Calculations on the (110) surface of Hf2CrRh (P4/mmm) (4.5 Å film) with HISS yield a work function φ of 4.00 eV. With N12-SX, we obtain for the (0001) surface of Nb2O3 (R-3) (9.6 Å film) a VBM depth below vacuum of 5.02 eV. Calculations on trigonal TiHfN(11-20) surface (P3m1) (15.5 Å film) with HSEsol yield a DOS within ~0.2 eV of EF of 0.495 states/eV per atom. Calculations on tetragonal TiSiO4 (P-421m) with MACE-MPA-0+D3(BJ) (machine-learned potential) yield an enthalpy of formation of -3.01 eV per atom.